DFT results

Within PET-OMat-S (machine-learned potential), Zn at the Cu position in chalcopyrite copper aluminum disulfide (1 in 8) is found to have a substitutional energy of 0.3 eV. Within GGA-PBE, Zn at the Ga position (4-fold site) in Ga2Al2N3As in P3m1, No. 156 (1 in 8) (remark: doubtful) is found to have a substitutional energy of -0.6 eV. Within GGA-PBE, P substituting for Si in Ge7Si in Amm2 (1 in 4) (remark: doubtful: it includes the strain energy of another functional's geometry) is found to have a substitutional energy of 0.3 eV. Within SevenNet-l3i5 (machine-learned potential), Sb substituting for Se in VSe2 in P-3m1 (under +1.5% of biaxial strain in the (0001) plane, 1 in 16) (remark: doubtful: it includes the strain energy of another functional's geometry) is found to have a substitutional energy of 1.2 eV. Within GGA-PBEsol, substitutional Al in fcc copper (1 in 27) (remark: doubtful) is found to have a substitutional energy of -0.8 eV. Within GGA-PBEsol, B at the C position (site 4 of 6) in MoSiC2 in P3m1, No. 156 (1 in 24) is found to have a substitutional energy of 0.3 eV. Ir at the Ru position in RuPt in P4/mmm, No. 123 (under -1.6% of biaxial strain in the (001) plane, 1 in 16) was studied in PET-OMat-S (machine-learned potential), where its substitutional energy equals 0.0 eV. Within MACE-MPA-0 (machine-learned potential), Te at the Se position in copper tantalum selenide in P-43m, No. 215 (1 in 16) is found to have a substitutional energy of 0.5 eV. Within TPSS, Ge at the Al position in NaAlSi in P4/nmm, No. 129 (1 in 8) (remark: doubtful: it includes the strain energy of another functional's geometry) is found to have a substitutional energy of 0.6 eV. Within GGA-PBE, Al substituting for Hg (site 2 of 3) in HgS in P63mc (1 in 18) is found to have a substitutional energy of -1.8 eV. As at the S position (next to 1 Hf and 2 Zr) in HfZrS4 in P2/m, No. 10 (under +2% of biaxial strain in the (100) plane ({0001} on the underlying hexagonal axes), 1 in 16) was studied in PET-MAD-S 1.6+D3(BJ) (machine-learned potential), where its substitutional energy equals 2.7 eV. Within r2SCAN+rVV10, Mn substituting for Ti in D019 Ti3Ga in P63/mmc (1 in 18) (remark: doubtful: it includes the strain energy of another functional's geometry) is found to have a substitutional energy of 0.3 eV. Within SevenNet-l3i5 (machine-learned potential), P at the Se position (site 4 of 4) in InGa3Se4 in P3m1, No. 156 (1 in 16) (remark: doubtful: it includes the strain energy of another functional's geometry) is found to have a substitutional energy of 1.3 eV. Mn substituting for Ag in Li2AgP in P63/mmc (1 in 6) was studied in GGA-PBEsol, where its substitutional energy equals 0.8 eV. Within SevenNet-0 (machine-learned potential), Te substituting for Sb in Al5As4Sb in I-4 (1 in 4) is found to have a substitutional energy of -0.3 eV. Within rVV10, Cl at the Se position in PdTeSe in P3m1, No. 156 (1 in 9) (remark: doubtful: it includes the strain energy of another functional's geometry) is found to have a substitutional energy of -0.6 eV.